When the gas-phase reaction Ge(tBu)Cl3 → GeHCl3 + Me2C=CH2 is calculated with transition-state theory on CCSD(T)//PBE0-D3(BJ) (remark: not checked against measurements), the log10 of the high-pressure rate constant in s⁻¹ (200 °C) is -27.4, the log10 of the high-pressure rate constant in s⁻¹ (300 °C) is -20.2 and the log10 of the high-pressure rate constant in s⁻¹ (400 °C) is -15.2.
We ran LAK on r²SCAN geometries on heavily indium-doped 3C-SiC (F-43m, doping concentration 1.8×10²¹ cm⁻³, 3.7% Si-site substitution) (periodic array of neutral dopants, at the undoped r2SCAN lattice, no spin-orbit coupling) (remark: not checked against measurements; its carriers are neither clearly free nor bound; the valence band edge is ill-defined) and found that its calculated mean energy of the majority-spin impurity band in the gap (above the valence band edge) is 0.11 eV, its calculated bottom of the majority-spin impurity band in the gap (above the valence band edge) is -0.07 eV, its calculated top of the majority-spin impurity band in the gap (above the valence band edge) is 0.29 eV, its filling of the majority-spin impurity band in the gap is 98 %, its share on In of the majority-spin impurity band in the gap is 13 % and its share on In's neighbors of the majority-spin impurity band in the gap is 33 %.
We ran LAK on r²SCAN geometries on B-substituted Si₃Ge (P-4m2, 1.56% of Ge atoms replaced, dopant density 1.9×10²⁰ cm⁻³) (ordered alloy, periodic array of neutral dopants, at the undoped r2SCAN lattice, no spin-orbit coupling) (remark: not checked against measurements) and found that its shift of the valence band edge on doping (aligned at the host's cores) is 0.022 eV, its spectral weight kept by the valence band edge is 99 %, its share of the valence band edge on B is 0.8 %, its shift of the conduction band edge on doping (aligned at the host's cores) is 0.021 eV, its spectral weight kept by the conduction band edge is 99 % and its share of the conduction band edge on B is 0.2 %.
When Mn substituting for Cu at the (112)[1-10] symmetric tilt grain boundary in θ-CuAl₂ (1.21 solute atoms per nm²) is calculated with DFT (PBEsol) (remark: may include another fault beside the boundary; a lower structure may exist; the functionals differ on the solute's moment), the magnetic moment of the Mn solute is 0.00 μB.
When an O atom (bonded to 3 Al at 1.75 to 1.98 Å; 4.5 Å from the defect's centre; 1.9 Å into the amorphous Al2O3 from the interface) at an O vacancy (charge 0; 0.6 Å into the amorphous ZrO2 from the interface) in a stack of a-ZrO₂/a-Al₂O₃ stack is calculated with hybrid DFT (HSE06) (remark: one small model of the interface), the intrinsic-atomic-orbital (IAO) charge of O (ground state) is -0.91 e.
When a surface N atom (bonded to 3 Al, and to Al of the adsorbate; 1.7 Å below the adsorbate-free surface's top heavy atom) beside the adsorbed product of the step N-H* + AlMe3 → N-AlMe2* + CH4 on AlN(10-10) with one NH₂ adsorbed at each top-layer Al site and one H at each top-layer N site (coverage 1.08 per nm²) is calculated with r²SCAN on r²SCAN+rVV10 geometries (remark: the product may have lower forms), the Bader charge of N (ground state) is -2.41 e and the Bader charge of N (with the core hole, counting its charge) is -1.78 e.
We ran DD-PBE0 on N occupying the oxygen site in a-Ga₂O₃ (at an O site originally bonded to Ga at 1.86 Å, Ga at 1.89 Å, Ga at 1.96 Å) (remark: a learned potential made the glass; not checked against measurements, and a related check on crystals missed; a single hole may be bound too weakly; one site in one model) and found that its transition level below conduction band (+1/0) is 2.51 eV, its transition level below conduction band (0/-1) is 2.14 eV, its transition level above valence band (+1/0) is 2.37 eV and its transition level above valence band (0/-1) is 2.74 eV.
When the aqueous cleavage of the Ge-Cl bond of Ge(OH)3-Cl by H2O2 (keeping its O-O bond) (3 further explicit waters, etchant at 1 mol/L, associative path) is calculated with r²SCAN-D4/SMD//B3LYP-D4 (remark: this method missed its lab check), the Gibbs energy barrier at 25 °C (largest rise from the reactants or any minimum reached first) is 34.1 kJ/mol and the log10 of the Eyring rate per bond in s⁻¹ (25 °C, 1 mol/L of etchant) is 6.8.
When AlMe2(OiPr) adsorbed on amorphous Si3N4 with 4.3 NH2 and 4.3 NH per nm² (coverage 0.86 per nm², intact) is calculated with ωB97M-V//r²SCAN+rVV10 (remark: not checked against measurements; one small patch, and a learned potential made the glass; counts from the monomer, though the vapour can be largely dimers; the surface is metastable, as it has a lower form), the adsorption energy (negative if bound) is -2.00 eV.
We ran PBE0-D3(BJ)/SMD//B3LYP-D4 on aqueous-phase scission of the silicon–oxygen bond in Si(OSiH₃)(OH)₂-OH (a molecular model for SiO₂) by the F⁻ ion (3 further explicit waters, etchant at 1 mol/L, associative path) (remark: this method missed its lab check) and found that its Gibbs energy barrier at 25 °C (largest rise from the reactants or any minimum reached first) is 77.2 kJ/mol and its log10 of the Eyring rate per bond in s⁻¹ (25 °C, 1 mol/L of etchant) is -0.7.
We ran r²SCAN-D4//ωB97X-D3(BJ) on dissociative electron attachment to gas-phase WF₅Cl yielding Cl⁻ and WF₅ (remark: not checked against measurements) and found that its thermochemical threshold energy at 0 K is 0.10 eV.
We ran transition-state theory on r²SCAN+rVV10 on tricarbonyl(trimethylenemethane)ruthenium adsorbed on a full inhibitor layer of acetic acid (bound by AcOH → C2H3O2* + ½ H2; 7.4 per nm²) on bare W(110) surface (1.48 nm² cell, gas at 10 Pa) (remark: not checked against measurements; with estimated vibrations) and found that its log10 of the equilibrium fractional coverage by the intact molecule, ignoring reactions (250 °C) is -10.7.
When an O atom (bonded to 4 In at 2.16 to 2.32 Å) in indium zinc oxide (amorphous, 1 In per 3 Zn) (defect-free, quenched sample 1) is calculated with LAK on r²SCAN geometries (remark: such values missed their lab check; a learned potential made the glass), the quadrupole coupling C_Q of ¹⁷O is -2.07 MHz.
We ran transition-state theory on rev-vdW-DF2//r²SCAN+rVV10 on the reaction MoO2Cl2 → MoO2Cl* + Cl* at a full inhibitor layer of thiophene (bound by thiophene → C4H4S*; 2.6 per nm²), less one molecule per cell, on bare Mo(110) (1.54 nm² cell, gas at 10 Pa) (remark: not checked against measurements; with estimated vibrations) and found that its log10 of the forward rate per site in s⁻¹, ignoring the reverse reaction (400 °C) is 4.2.
When polar orthorhombic (Pca21) ZrO2 with Al on 3.12% of the cation sites, Y on 3.12% of the cation sites and compensating vacancies on 1.56% of the O sites (stress-free, one quasi-random Zr30AlYO63 cell, single domain, axis 1 the long one and 3 along the polarization as counted from fluorite) is calculated with hybrid DFT (HSE06) (remark: not checked against measurements), the elastic constant C44 is 80 GPa, the elastic constant C55 is 63 GPa and the elastic constant C66 is 104 GPa.
When a Ge_N center in GaN (charge 0, spin 1/2, about C1 symmetry, nucleus: Ga with 4 N at 1.93 to 1.95 Å, 4.94 Å from the atom with the most spin) is calculated with hybrid DFT (HSE06), the quadrupole coupling eQVzz/h of ⁶⁹Ga is -4.11 MHz, the field-gradient asymmetry η is 0.86, the net spin on the atom (in its Voronoi cell) is 0.005 electrons, the net s spin on the atom (in its PAW sphere) is 0.001 electrons, the net p spin on the atom (in its PAW sphere) is 0.004 electrons and the net d spin on the atom (in its PAW sphere) is 0.001 electrons.